DFT results

- amorphous In2O3-ZnO-SnO2 (30.4 mol% ZnO and 9.6 mol% SnO2, balance In2O3): r²SCAN+rVV10 (remark: a learned potential made the glass) density ρ 6.710 g/cm3, Young modulus 110 GPa, average coordination number of the cations 5.41, mean bond distance 2.131 Å, formation energy relative to the pure elements -1.74 eV atom⁻¹